Computed values

At the r²SCAN level, O3Zr5 (P-62m) shows a magnetic moment of 0.0 μB per atom.

According to r²SCAN, Zr9C (P6322) has a magnetic moment of 0.0 μB per atom.

According to r²SCAN+U, NiO5Zr2 (Pnma) has a magnetic moment of 0.0 μB per atom.

According to r²SCAN+rVV10, TbInSb2 (P4/mmm) (remark: 4f moments left out) has a magnetic moment of 0.0 μB per atom.

According to r²SCAN, NbO6Sr2V (I4_1/amd) has a magnetic moment of 0.0 μB per atom.

According to r²SCAN, Cs3Se3Si (C2/m) has a magnetic moment of 0.0 μB per atom.

According to r²SCAN, Cs3O4Os (I4/mmm) (remark: the magnetic order is undecided) has a magnetic moment of 0.1 μB per atom.

At the r²SCAN level, In7Si (R-3m) shows a magnetic moment of 0.0 μB per atom.

According to r²SCAN+rVV10, Ta2NiO4Se2 (Pm) has a magnetic moment of 0.0 μB per atom.

According to r²SCAN+rVV10, Nb2SeO6 (Immm) has a magnetic moment of 0.0 μB per atom.

At the r²SCAN level, La6O19Sr13 (R-3) shows a magnetic moment of 0.0 μB per atom.

At the r²SCAN+rVV10 level, BaS6Sb2Sn (P2_1/c) shows a magnetic moment of 0.0 μB per atom.

According to r²SCAN, Ca9OSn3 (P-3m1) has a magnetic moment of 0.0 μB per atom.

According to GGA-PBEsol, CoCuGaPd5S2 (C222) (remark: the magnetic order is undecided) has a magnetic moment of 0.0 μB per atom.

At the r²SCAN level, Au2CaMn3 (P6/mmm) shows a magnetic moment of 0.7 μB per atom.

According to r²SCAN+rVV10, MoO6SbSc (Pna2_1) has a magnetic moment of 0.0 μB per atom.